First-principles data

reaction Ir(EtCp)(chd)* + O* → Ir(cyclo[CH2CHCHCHCHCH])(EtCp)* + OH* on Ir(111), chd: 1,3-cyclohexadiene by optB88-vdW//rev-vdW-DF2 (remark: the same calculation in rev-vdW-DF2 missed its lab check) -> activation energy Ea (reference: reactants adsorbed separately) 1.26 eV
amorphous indium gallium oxide with an atomic In:Ga ratio of 1:5, O atom (bonded to 3 Ga; 3.95 Å from the defect) at interstitial H (charge -1; as a hydroxyl; nearest metals Ga at 2.4 Å, Ga at 2.4 Å, In at 2.5 Å, In at 2.6 Å and Ga at 3.0 Å) by HSE06 on r2SCAN geometries (remark: such values missed their lab check; a learned potential made the glass; metals trap two of the electrons, and in HSE06 such forms are almost never as stable as charge +1) -> electric quadrupole coupling constant C_Q of the O-17 nucleus 6.34 MHz